formula; space group; method; result
Y6TaO12; R-3; hybrid DFT (HSE06); "calculated minimum vertical gap between the valence and conduction bands 1.73 eV; calculated energy gap including spin-orbit interaction 1.70 eV"
CuPdBr4; C2/m; r2SCAN+U+rVV10; calculated minimum vertical gap between the valence and conduction bands 0.60 eV